First-principles data

Task: estimate the r²SCAN with spin-orbit coupling in second variation result for Co3B (tricobalt boride) (Pnma).
Answer: r2SCAN m_orb at the site with the largest local moment 0.049 μB